Calculated properties

Q: What does r2SCAN give for an O atom (bonded to 1 In and 2 Zn at 1.94 to 2.09 Å) in amorphous In-Ga-Zn-O (In:Ga:Zn = 1:1:2) (undefected host, quenched structure no. 7) (remark: such values missed their lab check; a learned potential made the glass; the sign means little, as η is near 1)?
A: The quadrupole coupling C_Q of ¹⁷O is 4.34 MHz and the field-gradient asymmetry η is 0.90.

Task: estimate the r2SCAN+rVV10 on r2SCAN geometries result for one impact of a neutral 5 eV F atom on amorphous SiO2 with 1.4 free OH per nm² (incident along the normal, on a line that passes 0.34 Å from O 0.6 Å below the top and 1.46 Å from Si 1.2 Å below the top, slab at 0 K) (remark: not checked against measurements; one trajectory, not a mean; a learned potential made the glass).
Answer: lasting energy change (of the relaxed slab holding the F and whatever left it, at rest, over the untouched slab and the free projectile) -2.53 eV

Task: estimate the DD-PBE0 + transition-state theory with r2SCAN prefactors result for H at an interstitial site in amorphous In-W oxide (In:W = 5:1 at. ratio) (165-atom cell, configuration 4) (remark: a learned potential made the glass; the activation energy is too high, to judge by measurements on In-Ga-Zn oxides).
Answer: activation energy of the defect's diffusivity (charge +1, 100 to 400 °C) 1.31 eV and log10 of the diffusivity's Arrhenius prefactor in cm²/s (charge +1, 100 to 400 °C) -1.6

Task: estimate the harmonic transition-state theory on rev-vdW-DF2 result for the reaction CCHCHO* → CHCHC* + O* on Pt(111) (remark: this method missed its lab check on barriers).
Answer: log10 of the forward rate constant in s⁻¹ (200 °C) -8.0, log10 of the forward rate constant in s⁻¹ (300 °C) -4.3, log10 of the forward rate constant in s⁻¹ (400 °C) -1.8 and log10 of the backward rate constant in s⁻¹ (300 °C, per site at unit coverages) 3.1

Q: What does r2SCAN-D4//ωB97X-D3(BJ) give for the gas-phase oxidative addition Rh(EtCp)(CO) + HF → RhH(EtCp)F(CO) (remark: the same calculation in ωB97M-V missed its lab check on transition metals' reaction enthalpies)?
A: The reaction enthalpy at 298 K is -103.3 kJ/mol.

Q: What does HSE06 give for interstitial H near the interface of Al2SiO5 on GaN(0001) (2.8 Å into the amorphous Al2SiO5 from interface 2, the N face, (000-1), of GaN against Al2SiO5, bonded to 1 O at charge +1, bonded to 1 Al at charge -1) (remark: one site in one model; its depth differs with its charge; this method missed its lab check)?
A: The effective correlation energy U (charge 0) is -3.98 eV.

Task: estimate the CCSD(T)//ωB97X-D3(BJ) result for the gas-phase dissociative ionization e⁻ + Hf(NH2)2(NMe2) → Hf(NH2)2 + NMe2⁺ (rearranged) + 2 e⁻ (remark: not checked against measurements; the spin-orbit correction may lower a closed shell slightly too much).
Answer: thermochemical threshold energy at 0 K 9.47 eV

Task: estimate the harmonic transition-state theory on optB88-vdW//rev-vdW-DF2 result for the reaction HCOOH* → CHOH* + O* on Ru(0001) precovered with 1.9 chd per nm² (1.59 nm² cell, chd: 1,3-cyclohexadiene) (remark: the same calculation in rev-vdW-DF2 missed its lab check on clean surfaces' barriers; any barrier to entering the layer is left out).
Answer: log10 of the reaction probability per collision from the gas (300 °C, if the layer doesn't block it) -3.2

Task: estimate the r2SCAN result for an O vacancy with added Cl near the interface of Al2O3 on Si(001) (0.2 Å into the amorphous Al2O3 from interface 1, the upper (001) face of Si against Al2O3) (remark: one site in one model; shallow levels aren't counted).
Answer: stable charge across the gap of Si 1 e

Task: estimate the r2SCAN ΔSCF result for Ta on Ti's site in tetragonal SrTiO3 [I4/mcm] (charge +1, atom: Sr with 12 O at 2.65 to 2.89 Å, 3.4 Å from the defect) (remark: such values missed their lab check, which had only other elements).
Answer: core-level Sr 3d binding-energy shift (relative to the perfect crystal) 0.05 eV, initial-state part of the Sr 3d shift (relative to the perfect crystal) 0.04 eV and final-state (screening) part of the Sr 3d shift (relative to the perfect crystal) 0.01 eV

Q: What does HSE06 give for a Ga atom (bonded to 4 O at 1.81 to 2.19 Å; 3.0 Å from the defect's centre; 4.3 Å into the β-Ga2O3 from the interface) at an O vacancy (charge +2; 3.1 Å into the β-Ga2O3 from the interface) in a stack of amorphous Al2O3 film on a β-Ga2O3(-201) substrate (remark: one small model of the interface; the glass has partly ordered)?
A: The intrinsic-atomic-orbital (IAO) charge of Ga (ground state) is 1.16 e.

Q: What does RPBE on r2SCAN geometries give for Be interstitial migration in Ni3Si [Pm-3m] (remark: not checked against measurements)?
A: The migration barrier (within the (001) plane) is 0.60 eV, the migration barrier (in all three dimensions) is 0.77 eV and the solution energy at the highest saddle (against bulk Be) is 2.54 eV.

Q: What does HSE06 ΔSCF give for a Si atom (bonded to 1 H at 1.74 Å and 4 C at 1.89 to 1.95 Å; bonded to the added H; 4.7 Å into the 4H-SiC from the interface) at interstitial H (charge -1; 5.5 Å into the 4H-SiC from the interface) in a stack of heterostructure of SiO2 on 4H-SiC with (1-100) substrate orientation (remark: atoms' shifts narrowly missed their lab check; one small model of the interface; the frozen core made Si's shifts 12% too large in test molecules)?
A: The core-level Si 2p binding-energy shift (relative to the same atom without the defect) is -0.63 eV.

Task: estimate the RPBE//r2SCAN+rVV10 result for the removal of one surface atom as SiCl2(g) on Si(111)-H surface (one H on each top Si atom) at an adsorbed HCl coverage of 1.7 per nm² (lateral cell area of 1.15 nm²) (remark: not checked against measurements; a rebuilt layer, which a real surface needn't reach; an upper bound).
Answer: removal energy (at the easiest site found, with any ligands taken from the surface) 1.09 eV

Q: What does r2SCAN on HSE06 geometries give for a Hg substitutional on Ga (HgGa) in hexagonal GaN (charge 0, spin 1/2, about Cs symmetry, nucleus: Ga with 4 N at 1.92 to 1.96 Å, 5.18 Å from the atom with the most spin, mean of 2 alike) (remark: the isotropic part lacks core polarization; in a test radical the isotropic part was over 25% off the all-electron value)?
A: The isotropic ⁶⁹Ga hyperfine coupling a is -15.3 MHz and the axial ⁶⁹Ga hyperfine coupling b (A∥ = a + 2b) is 2.24 MHz.

Q: What does rev-vdW-DF2 give for HI on Mo(110) with preadsorbed ethylbenzene (1.7 molecules/nm²) (1.75 nm² cell, PhEt: ethylbenzene) (remark: the search may have missed a lower arrangement of the layer)?
A: The net Bader charge on the adsorbate is -0.29 e, the work function change on adsorption is 0.03 eV and the highest harmonic wavenumber of the adsorbate is 1104 cm-1.